Relaxed structures from a DFT study of the gas-phase abstraction Zn(C2H5)2 + Cl → Zn(CH3CH)(C2H5) + HCl

They can include metastable forms and fragments. Learned potentials proposed many of the starting structures.

The reactants' complex (4 C, 1 Cl, 10 H and 1 Zn atoms, doublet), relaxed in ωB97X-D3(BJ):
16
pbc="F F F"
Zn -0.588 1.28 -0.81
C -1.381 -0.252 0.973
H -2.304 0.315 1.141
H -0.575 -0.104 1.7
C -1.446 -1.526 0.197
H -2.126 -1.442 -0.665
H -0.452 -1.846 -0.157
H -1.831 -2.344 0.837
C 1.314 1.378 -0.358
H 1.405 1.997 0.552
H 1.806 1.949 -1.164
C 2.019 0.032 -0.156
H 1.578 -0.545 0.674
H 3.089 0.162 0.08
H 1.963 -0.603 -1.056
Cl -2.469 1.547 -1.789
